DFT results

According to DFT (PBE), the (010) surface of InGaPAs (Cm) (8.3 Å film) has a conduction band minimum below the vacuum level of 3.91 eV.

At the PET-MAD-S 1.6 (machine-learned potential) level, the (11-20) hexagonal calcium copper phosphide CaCuP surface (P63/mmc) (thickness t = 8.0 Å) shows an E_surf of 1.26 J/m².

According to DFT (LDA), the (100) monoclinic CN2Ti3 surface (P21/m) (thickness t = 5.2 Å) has a D(E) averaged from about 0.2 eV below to about 0.2 eV above EF of 0.553 states/eV per atom.

In the lab, TiO2 (rutile, P42/mnm) shows an electron affinity of 4 eV. At the DFT (r2SCAN) level, the (001) surface plane of rutile (titanium(IV) oxide) (thickness t = 5.9 Å) shows a conduction band minimum below the vacuum level of 4.02 eV.

At the DFT (PBEsol) level, PdNi2Si6 (Fmmm) shows an atomic volume of 14.0 Å³/atom.

At the MACE-MPA-0 (machine-learned potential) level, a neutral phosphorus vacancy defect in orthorhombic N3PTi (Amm2) (30-atom supercell, elemental reference states) shows a defect formation energy of 3.74 eV.

At the Stillinger-Weber (force field) level, trigonal Hg2SSe (P3m1) shows a lowest optical-branch frequency at the BZ center (negative for an imaginary mode) of 49.95 cm⁻¹.

According to r2SCAN+D3(BJ), a freestanding sheet of tetragonal CGe2O2 (I-4m2) (2 monolayers) has an average nearest-neighbor distance of 1.830 Å, a thickness t measured between outermost atomic centres of 10.22 Å and a mean interlayer d-spacing of 6.098 Å.

According to BLYP, a neutral germanium vacancy defect (next to 4 Hf, 2 Si and 2 Ti) in monoclinic GeHfSi3Ti (Cm) (simulation box of 24 atoms) has a D(E) averaged from about 0.4 eV below to about 0.4 eV above EF of 0.314 states/eV per atom.

At the DFT (LDA) level, a freestanding sheet of monoclinic HfSSe (Cm) (2 monolayers) (remark: doubtful) shows an ionization potential (IP) of 5.97 eV.

At the DFT (PBEsol) level, the (11-20) rhombohedral CdPbSeTe surface (R3m) (thickness t = 6.4 Å) shows an ionization potential (IP) of 4.96 eV.

At the DFT (PBE) level, tetragonal Pb2SSe (P4/mmm) shows a density of 7.606 g cm⁻³, an average nearest-neighbor distance of 3.061 Å, an average distance d_avg from Se to the 6 nearest atoms of 3.061 Å and an average distance d_avg from S to the 6 nearest atoms of 3.061 Å.

At the DFT (LDA) level, ScGaAlInO6 (R3) shows an atomic volume of 10.3 Å³/atom.

At the PW91 level, tetragonal BPS4 (boron thiophosphate) (I-4) (remark: doubtful: it includes the strain energy of another functional's geometry) shows a ΔHf of -0.28 eV atom⁻¹.

When MgO (Fm-3m) is measured, the ionisation energy is 9.1 eV (UPS). According to DFT (PBEsol), the (110) B1 magnesium monoxide surface (thickness t = 10.5 Å) has an ionization potential (IP) of 4.74 eV.

According to DFT (r2SCAN), As substituting for Si in Pt3PdSi2 (C222) (25% As) has a D(E) averaged from about 0.4 eV below to about 0.4 eV above EF of 0.285 states/eV per atom.

According to DFT (LDA), an antimony-for-germanium substitution in tetragonal CGe2Si3 (I-4m2) (x_Sb = 25%) has a length of lattice vector a of 3.642 Å, a unit cell dimension c of 15.77 Å and a mean distance between the dopant and its 4 nearest neighbours of 2.513 Å.

According to HSEsol, the (11-20) trigonal AsIn3PSb surface (P3m1) (thickness t = 4.4 Å) has a theoretical minimum direct energy gap of 2.231 eV.

At the DFT (PBE) level, ScAu3 (P63/mmc) shows a D(E) averaged from about 0.4 eV below to about 0.4 eV above EF of 0.524 states/eV per atom.

According to DFT (PBEsol), trigonal Ge3O8Ti (P3m1) has an atomic volume of 21.7 Å³/atom.

At the DFT (PBEsol) level, hexagonal intermetallic PdCo5 (P-6m2) shows a D(E) averaged from about 0.4 eV below to about 0.4 eV above EF of 0.990 states/eV per atom, a spin polarisation near the Fermi level of -60.39 % and a max. atomic spin moment ms of 1.799 μ_B.

At the vdW-DF-cx level, triclinic GeN8Si4Zr (P1) (remark: doubtful: it includes the strain energy of another functional's geometry) shows an energy relative to the composition-weighted average of GeSi2N4 and ZrSi2N4 in their Cc forms of 79.89 meV/atom.

At the GLLB-SC level, Cd3ZnTe4 (P-43m) shows a theoretical max. energy gap near EF of 1.350 eV and a theoretical electronic gap between occupied and empty levels of 1.350 eV.

According to PET-OMat-S (machine-learned potential), tetragonal CN2Nb4 (I-4m2) (remark: without LO-TO splitting) has a maximum zone-center phonon frequency (no LO-TO splitting) of 605 cm⁻¹.

At the DFT (PBEsol) level, a zirconium-for-hafnium substitution in a sheet of GeHf2O6Sn (substituted fraction x = 1/6) (remark: doubtful) shows an ionization potential (IP) of 5.91 eV.

According to DFT (PBE), the (11-20) rhombohedral cobalt copper silicide CoCuSi4 surface (R-3m) (thickness t = 7.7 Å) has a D(E) averaged from about 0.2 eV below to about 0.2 eV above EF of 0.312 states/eV per atom.

At the WC level, a boron-for-germanium substitution in trigonal C2GeSi2Sn (P3m1) (substituted fraction x = 1/4) shows a D(E) averaged from about 0.4 eV below to about 0.4 eV above EF of 0.092 states/eV per atom.

According to DFT (PBE), orthorhombic Br2Cs3O2Rb3 (Fmmm) has a density of 3.721 g cm⁻³, an average nearest-neighbor distance of 3.081 Å, a length of lattice vector a of 11.16 Å, a unit cell dimension b of 11.48 Å, a unit cell dimension c of 11.79 Å and an average distance d_avg from Rb to the 2 nearest atoms of 2.798 Å.

At the DFT (PBE) level, the (110) surface plane of monoclinic WAs2 (tungsten diarsenide) (C2/m) (thickness t = 12.4 Å) shows a D(E) averaged from about 0.2 eV below to about 0.2 eV above EF of 0.558 states/eV per atom.

At the DFT (PBE) level, monoclinic cobalt hafnium zirconium silicide Co4HfZrSi4 (C2/m) shows an atomic volume of 13.5 Å³/atom.

According to DFT (PBE), a freestanding sheet of GaInSSe (remark: doubtful) has a conduction band minimum below the vacuum level of 4.65 eV.

According to DFT (PBEsol), monoclinic N2O2WZr (C2/m) (remark: doubtful: the differences between the cells may be largely numerical noise or rounding) has a hole conductivity effective mass (directional harmonic mean) of 1.771 m_0.